When the scandium–hydrogen complex (Sc_Hf–H_i) in HZO in Pc, No. 7 (polar orthorhombic phase, Hf and Zr in alternate (001) planes, charge -1, spin 1/2, about C1 symmetry, nucleus: H with 1 O at 1.00 Å, 1 Sc at 2.36 Å and 1 Hf at 2.42 Å, part of the defect, 2.6 Å from the atom with the most spin) is calculated with r²SCAN on HSE06 geometries (remark: this charge is never the stable one), the isotropic component of the ¹H hyperfine tensor is 16.5 MHz, the T(¹H) (A∥ = A_iso + 2T) is 17.3 MHz and the spin density integrated over the atom's Voronoi cell is 0.188 electrons.

When an O atom (neighbours Zn at 1.95 Å (which has 3 O), Zn at 1.97 Å (4 O), Zn at 2.02 Å (4 O), Zn at 2.02 Å (4 O); 2.99 Å from the defect) at an O vacancy (charge 0; the missing O was bonded to 2 Ga and 1 Zn; nearest metals Ga at 1.5 Å, Ga at 1.5 Å, Zn at 2.1 Å, Zn at 3.0 Å and Zn at 3.4 Å) in amorphous ternary oxide containing gallium and zinc in a mole ratio of 1 to 5 is calculated with r²SCAN with a full core hole (remark: such values missed their lab check; a learned potential made the glass), the oxygen K-edge absorption threshold shift ΔE relative to the same atom in the absence of the defect is -0.21 eV and the shift in the center of gravity of the O K-edge absorption relative to the same atom without the defect is 0.06 eV.